compound & symmetry & functional & largest screened d-shell local moment in the paramagnetic phase [μ_B] & highest instantaneous on-site magnetic moment of the d electrons [μ_B] & quasiparticle mass enhancement 1/Z \\
\hline
La5Nb2O12 & C2/m & PBEsol+DMFT & 0.211 & 1.413 & 1.358 \\
orthorhombic ScTiIr$_2$ & Cmmm & PBEsol+DMFT & 0.130 & 1.560 & 1.097 \\